DFT results

Formula & Symmetry & Case & Method & Result \\
\hline
(0001)-oriented AuLi2P surface & P63/mmc, hexagonal & 15.6 Å thick film & r2SCAN+SOC & workfunction 1.74 eV \\
Al2Ru2LaB & P4/mmm, tetragonal & platinum at the ruthenium position, 1 of 8 replaced & DFT (PBEsol) & energy of substitution -0.34 eV \\
Al2Sc3N5 & Immm, orthorhombic & - & PET-OMat-S (machine-learned potential) & V/N 10.4 Å^3/atom \\
(11-20)-oriented In2NAs surface & R3m, rhombohedral & 3.9 Å thick film & DFT (r2SCAN) & EA 3.82 eV \\